Calculated properties

ZnCdMgS3 (space group R3m, no. 160) was studied in GGA-PBEsol, where its average electron effective mass equals 0.18 m0.

Zn2AuTi (space group P4/mmm, no. 123) was studied in MACE-MPA-0 (machine-learned potential), where its bulk elastic modulus equals 118 GPa.

Within HSE, ordered LiIn0.75Ga0.25 (space group P4/mmm, no. 123) (remark: doubtful) is found to have a density of states within about 0.2 eV of the Fermi energy of 0.249 states/eV per atom.

NbLaSrBaO6 (space group Cm, no. 8) was studied in HSE, where its volume equals 16 A^3/atom.